Q: What does HSE06 give for CaCu2Se2 [P-3m1] (on the lattice of CaCu2S2)?
A: The computed band gap E_g is 2.32 eV.